First-principles data

the second intermediate in the aqueous oxidation of the In-As bond of In(OH)2(H2O)-AsH2 (a cluster model of InAs) by H2O2, 4 further explicit waters, etchant at 1 mol/L, multistep oxidation; at this point: with the bond whole and no new group other than water on the metal after the oxidant has split; B3LYP-D4/C-PCM; In-As distance (bond to the leaving group): 2.825 Å
the gas-phase ligand exchange MoOCl3 + Zn(C2H5)2 → MoO(C2H5)Cl2 + Zn(C2H5)Cl; ωB97M-V//ωB97X-D3(BJ); Eckart tunneling factor at the highest transition state (100 °C): 1; Eckart tunneling factor at the highest transition state (200 °C): 1; Eckart tunneling factor at the highest transition state (300 °C): 1; Eckart tunneling factor at the highest transition state (400 °C): 1
first transition state in the aqueous oxidation of the Si-Si bond of Si(OH)-Si at a corner of a ten-atom cage cut from silicon and capped with H, as on a (111) face (a cluster model of silicon) by H2SO5, 3 further explicit waters, etchant at 1 mol/L, its parts already together, multistep oxidation; at this point: Si-O forms and 2 H transfers; B3LYP-D4/C-PCM; Si-Si distance (bond to the leaving group): 2.361 Å; magnitude of the imaginary frequency: 159 cm-1; Si-O distance (forming bond): 2.107 Å; angle between the forming bond and the bond to the leaving group: 82 degrees
monoclinic HfO$_2$ in P2$_1$/c, $\mathrm{In_{Hf}}$-$\mathrm{Al_{Hf}}$ complex, charge -1, spin 1/2, about C1 symmetry, nucleus: O with 1 Al at 1.87 Å and 1 Hf at 2.13 Å, with the most spin; r²SCAN on HSE06 geometries (remark: this charge is never the stable one; in a test radical the isotropic part was over 25% off the all-electron value); isotropic ¹⁷O hyperfine coupling a: -85.1 MHz; axial ¹⁷O hyperfine coupling b (A∥ = a + 2b): -88.9 MHz